LAK on r²SCAN geometries predicts that an O atom (bonded to 1 In, 2 Ga and 1 Zn; 3.08 Å from the defect) at an O vacancy (charge 0; the missing O was bonded to 1 In, 1 Ga and 2 Zn; nearest metals In at 1.7 Å, Ga at 1.7 Å, Zn at 2.4 Å, Zn at 2.8 Å and In at 3.6 Å) in glassy InGaZnO4 (remark: such values missed their lab check; a learned potential made the glass; the sign means little, as η is near 1) has a ¹⁷O C_Q of -2.66 MHz.
PBEsol predicts that the band of the antisymmetric Hf-O stretch of OH bonded to two Hf (mixed with the skeletal bend at Hf bonded to seven O; one mode per cell) at the reacting site after the step O-H* + HfI4 → O-HfI3* + HI on hydroxylated (-111) face of monoclinic-phase HfO2 with singly coordinated OH at 2.3 nm⁻² and bridging OH at 2.3 nm⁻² (simulation cell of 1.3 nm²) (remark: such values missed their lab check in r2SCAN+rVV10; the product may have lower forms; less sure, as it couples to atoms that were held) has an ω_harm of 461 cm⁻¹.